{"compound": "RhPt4", "system": "(110) film, about 9 Å thick ({210} on the underlying cubic axes)", "method": "HSE06", "WF [eV]": 5.40}
{"compound": "Sc-Hf-Ag compound ScHfAg", "space_group": "Pnma", "system": "(010) slab, 9.5 Å slab", "method": "r²SCAN", "mean nearest-neighbor separation [Å]": 2.919, "slab thickness d between the centres of the outermost atoms [Å]": 8.055, "closest atom–atom distance [Å]": 2.833}
{"compound": "Sc-Pt-Zn compound Sc4Pt2Zn", "space_group": "R-3m", "system": "Ti-for-Sc substitution (11-fold site), site fraction 1/16", "method": "r²SCAN", "ΔE_sub [eV]": 0.97}
{"compound": "Zr4C2NO", "space_group": "R-3m", "method": "HSE06", "electronic density of states near the Fermi level (within about 0.4 eV) [states/eV per atom]": 0.243}